- baddeleyite-type hafnium dioxide, (010)-oriented surface, 7.8 Å thick: DFT (r2SCAN) electron affinity (EA) 1.57 eV [lab value: HfO2 (phase not stated): electron affinity = 2.7 eV]
- chalcopyrite MgSiN2 (I-42d), (110) surface, 8.1 Å film: DFT (PBEsol) electron affinity (EA) 2.82 eV
- barium monotelluride, slab model of the (110) surface, approximately 10 Å thick, with Sr on the outermost Ba sites: DFT (PBEsol) electron affinity (EA) 2.80 eV
- Cd1 O3 P1, isolated sheet: DFT (PBE) electron affinity (EA) 6.25 eV
- titanium(IV) oxide, slab model of the (100) surface, approximately 12 Å thick, with Se on the outermost O sites: DFT (PBEsol) electron affinity (EA) 5.34 eV
- Cs1 Lu1 S2 (R$\bar{3}$m), (11$\bar{2}$0)-oriented surface, 6.0 Å thick: DFT (PBE) electron affinity (EA) 2.04 eV
- cubic potassium silicofluoride (Fm$\bar{3}$m), (110)-oriented surface, 8.6 Å thick: DFT (r2SCAN) electron affinity (EA) 0.88 eV
- Br3 Cl1 Fe1 Mg1, isolated sheet: LAK (remark: doubtful) electron affinity (EA) 4.96 eV
- 3R-tungsten(IV) sulfide, isolated sheet, 1L: DFT-LDA electron affinity (EA) 4.04 eV
- GaAlN2 (P3m1), (11-20) surface, 4.7 Å film: HSE06@PBE electron affinity (EA) 3.51 eV
- wurtzite-derived zinc silicon nitride, (010)-oriented surface, 9.4 Å thick: HSE06@PBE electron affinity (EA) 3.15 eV
- potassium iodide, slab model of the (001) surface, approximately 11 Å thick: HSE06@PBE electron affinity (EA) 1.58 eV